Simulation summary

Q: What does r2SCAN+U give for the lithium nickel ruthenium oxide Li<sub>2</sub>Ni<sub>3</sub>RuO<sub>8</sub> (space group C2/m)?
A: The ΔH<sub>f</sub> is -1.34 eV per atom.

Task: estimate the r2SCAN result for RbAgF2 (space group I4/mcm).
Answer: ΔH<sub>f</sub> -2.00 eV per atom

Task: estimate the r2SCAN result for Ca<sub>2</sub>Tb<sub>3</sub>GeSi<sub>2</sub> (space group Cmcm).
Answer: ΔH<sub>f</sub> -0.73 eV per atom

Q: What does r2SCAN give for CoSnBr<sub>5</sub>F (space group P2<sub>1</sub>)?
A: The ΔH<sub>f</sub> is -1.00 eV per atom.

Task: estimate the r2SCAN result for the silver beryllium oxide Ag<sub>2</sub>BeO<sub>2</sub> (space group Ibam).
Answer: ΔH<sub>f</sub> -0.91 eV per atom

Q: What does r2SCAN give for the lithium lutetium scandium oxide Li<sub>2</sub>LuScO<sub>4</sub> (space group P2<sub>1</sub>/m)?
A: The ΔH<sub>f</sub> is -3.19 eV per atom.

Task: estimate the r2SCAN+U+rVV10 result for Mn<sub>2</sub>(SeO<sub>3</sub>)(SeO<sub>4</sub>) (space group R3).
Answer: ΔH<sub>f</sub> -1.30 eV per atom

Q: What does PBE give for the potassium scandium tin sulfide K<sub>2</sub>Sc<sub>2</sub>SnS<sub>6</sub> (space group P-31m)?
A: The ΔH<sub>f</sub> is -1.39 eV per atom.